DFT results

When Pb1 Se1 Te1 Zn1 [P3m1] is calculated with WC (remark: without LO-TO splitting), the highest optical phonon frequency at Γ is 205 1/cm.
When NaLaSn2O6 [I-42m] (+1% biaxial strain in the (110) plane) is calculated with PBEsol, the relative change in the (110) interplanar spacing is -0.694 %.
We ran SevenNet-0+D3(BJ) (machine-learned potential) on Ga2 Se1 Te1 [P$\bar{6}$m2] (uniaxial strain ∥ [11$\bar{2}$0]: -2.4%) and found that its volume is 26.9 Å³ per atom.
When Ge1 Pt4 Si1 [P$\bar{6}$m2] is calculated with PBEsol, the ρ is 16.32 g/cm3, the average distance from each atom to its closest neighbor is 2.529 Å, the lattice parameter a is 4.137 Å, the cell parameter along the c axis is 6.045 Å and the mean first-shell distance ⟨R⟩ for the Pt site is 2.806 Å.
We ran PBE on IrPt2PdSi4 [Pm] (-1% biaxial strain in the (001) plane) and found that its density of states within about 0.2 eV of the Fermi energy is 0.246 states/eV per atom, its E$_{strain}$ is 2.785 meV per atom and its ⟨σ$_{∥}$⟩ (tension positive) is -3.018 GPa.
When As1 Cs2 Se1 Y1 [P$\bar{6}$m2] (uniaxial strain ∥ [11$\bar{2}$0]: +1.6%) is calculated with PBEsol (remark: without LO-TO splitting), the highest optical phonon frequency at Γ is 226 1/cm.
We ran GW (G₀W₀@PBE) on Hf1 O8 Zr3 [P$\bar{4}$2m] and found that its calculated E$_{g}$ is 5.70 eV.
When gold diantimonide [Fm$\bar{3}$m] (using the AuGa$_{2}$ cell parameters) is calculated with LDA (VWN)+SOC (remark: doubtful), the Fermi velocity averaged over the Fermi surface is 9.432 10⁵ m/s.
We ran LAK on Ge1 Si1 Ti2 [C2/m] and found that its calculated E$_{g}$ is 0.00 eV.
We ran PBE on Al2 As3 Ga1 [Imm2] and found that its directionally averaged hole effective mass (harmonic mean) is 0.171 mₑ.
When Al1 Ga1 O4 Zn1 [Imma] (-1.2% (001) biaxial strain) is calculated with PBE+D3(BJ), the CBM effective mass is 0.30 mₑ.
We ran PBEsol on Ge3 O8 Si1 [Immm] (-3% (001) biaxial strain) and found that its calculated E$_{g}$ is 3.05 eV.